Calculated properties

GGA-PBE predicts that Pb3Ti2SnO9 (Cm) (+0.75% biaxial strain in the (001) plane) has a hole mass (harmonic mean over directions) of 0.696 m_e, an energy relative to the unstrained cell of 0.587 meV/atom and a mean in-plane stress, positive in tension of 1.137 GPa. rev-vdW-DF2 gives ScGeBi3Se7 (P3m1) a hole mass (harmonic mean over directions) of 0.315 m_e.